Calculated properties

Compound, Symmetry, Case, Functional, Remark, Result
rock-salt silicon carbide, #225, -, DFT (LDA), -, DOS within ~0.2 eV of EF 0.131 states/eV per atom
cubic Ta3SiGe4, #215, -, rev-vdW-DF2, -, DOS within ~0.2 eV of EF 0.688 states/eV per atom
rhombohedral VGaGe2, #160, same cell size and shape as InVGe2, DFT-PBEsol, -, DOS within ~0.2 eV of EF 0.568 states/eV per atom; mean Fermi velocity ⟨vF⟩ 3.731 10⁵ m/s
hexagonal Mn2SSe, #187, +2% uniaxial strain parallel to [1-100], DFT-PBE, doubtful, DOS within ~0.2 eV of EF 0.178 states/eV per atom; mean Fermi velocity ⟨vF⟩ 2.912 10⁵ m/s